Calculated properties

The recoil ejection of Si(OH) from the surface of α-quartz SiO2(10-10) with 7.6 vicinal silanols per nm² (center-of-mass impulse on Si(OH) along the outward normal, with its Si atom 1.35 Å below the highest atom and 3 Si-O bonds to the substrate, cell area 1.31 nm², T = 0 K) was studied in r2SCAN molecular dynamics (remark: not checked against measurements), where its estimated outward kinetic energy of the ejected SiO(OH) after a recoil of 26.13 eV equals 0.64 eV and its estimated outward kinetic energy of the ejected Si(OH) after a recoil of 29.2 eV equals 5.53 eV.